DFT results

the reaction cyclo[CCCH(O)CHCHCH]* → CCHCHCHCH(C)O* on Ru(10-11) by RPBE//rev-vdW-DF2 (remark: not checked against measurements) => ΔE_rxn (species adsorbed separately) -0.33 eV
pseudomorphic Ru on Ni(111) by RPBE (remark: the same calculation in r2SCAN+rVV10 missed its lab check on wetting; the program warned about an electronic state) => per-atom energy of deposited monolayer 1 relative to the unstrained bulk metal (negative if the film wets the substrate) 0.65 eV, ΔEf (ML 2) per atom vs. unstrained bulk metal 0.47 eV, γ(1 ML/substrate) − γ(bare substrate), with μ_metal = E_bulk 1.90 J m-2, average energy per atom to desorb the whole first monolayer as free atoms 5.33 eV, energy per atom to bury the first monolayer beneath the top substrate layer -0.03 eV
hydroxylated α-Al2O3(0001) slab carrying 15.3 bridging OH groups per square nanometer of surface, Al atom (in C2H5Al; bonded to C, and to 3 O of the surface) of the adsorbed product of the step O-H* + O-AlEt2* → (O)2AlEt* + C2H6 (earlier: AlEt3 monomer binds at O-H and loses Et as C2H6), adsorption density 0.73 nm⁻² by r2SCAN ΔSCF on r2SCAN+rVV10 geometries (remark: its lab check passed, but had no case like this; its calibration, in a metal, may not carry over; the product may have lower forms) => EB(Al 2p3/2) (adsorbate-free surface E_vac = 0, calibrated to one experimental line) 77.30 eV
Al(CH3)ClI adsorbed on Al/Sc-terminated Al3Sc(111) by detailed balance with unit sticking on optB88-vdW//rev-vdW-DF2 (remark: the same calculation in rev-vdW-DF2 missed its lab check on binding energies; some starts fell apart, so it may be short-lived) => log10 k_des (s⁻¹) at 200 °C -4.3, log10 k_des (s⁻¹) at 300 °C -0.5, log10 k_des (s⁻¹) at 400 °C 2.0
AlSb (space group F-43m, cubic), Zr_Al by HSE06 (remark: this method missed its lab check) => maximum stable charge state, q_max 1 e, lowest stable defect charge state -1 e
monoclinic (P21/c) HfO2, clamped to the polar phase's (101) plane at -3% biaxial strain, in its own lowest orientation by r2SCAN+rVV10 (remark: not checked against measurements; the monoclinic phase is strongly distorted) => theoretical energy band gap 5.05 eV
the reaction Mo((CH3)3CN)2Cl2* + Zn(C2H5)* → Mo((CH3)3CN)2Cl* + Zn(C2H5)Cl* on Mo(110) by rev-vdW-DF2 (remark: this method missed its lab check; the barrier may be far too high, as the path may not begin at the reactant's lowest pose; only an estimate, as no saddle converged; a reactant or product has no intact minimum) => activation energy relative to the separately adsorbed reactants 0.68 eV
the aqueous cleavage of the Ga-As bond of Ga(OH)2(H2O)-AsH2 (a cluster model of GaAs) by H2SO4, 3 further explicit waters, etchant at 1 mol/L, its parts already together, a path on which the metal first binds the new group by r2SCAN-D4/SMD//B3LYP-D4 (remark: this method missed its lab check; the change with temperature is unreliable; the metal has fewer neighbors than in many solids, so may react far more easily than its film; the metal may hold too few waters; ωB97M-V's barriers on metals are below measured ones) => log10 of the per-bond transition state theory rate in s⁻¹ at 80 °C with 1 M preformed etchant complex 4.1, log10 of the per-bond transition state theory rate in s⁻¹ at 160 °C with 1 M preformed etchant complex 5.7
the gas-phase reaction Rh(MeCp)(chd) → Rh(cyclo[CH2CHCHCHCHCH])(MeCp) + H, chd: 1,3-cyclohexadiene by a collision-limit estimate on ωB97M-V//PBE0-D3(BJ) with Lindemann falloff (remark: not checked against measurements) => log10 of the upper limit to the rate constant in s⁻¹ at 300 °C in 100 Pa of N2 -13.6
CoSi2(100) (space group Fm-3m, cubic), outer planes as cut: Co/Si2/Co/Si2 at depths of 0.0/1.3/2.7/4.0 Å by rev-vdW-DF2 (remark: not checked against measurements) => γ_surf (at mid-range chemical potentials) 2.99 J m-2, γ_surf (Si-poor limit) 2.90 J m-2, γ_surf (Si-rich limit) 3.08 J m-2
gas-phase reaction PH2Et → PH3 + C2H4 by ωB97M(2)//PBE0-D3(BJ) (remark: not checked against measurements) => ΔH‡_298K for a single step 303.1 kJ mol⁻¹
a free-standing (111) film of 5 cation layers cut from polar orthorhombic (Pca21) ZrO2, polar axis c, in-plane lattice relaxed, with areas as cut, with 1 × (OH⁻ added on the positive face and H⁺ added on the negative face) per 46 Å² cell by r2SCAN+rVV10 (remark: the same calculation in HSE06 missed its lab check; sensitive to the arrangement of H; the k-mesh can miss a band edge) => ionization energy from the bulk VBM at the positive polar surface 6.49 eV, depth of the bulk valence band maximum below the vacuum level of the negative polar face 6.53 eV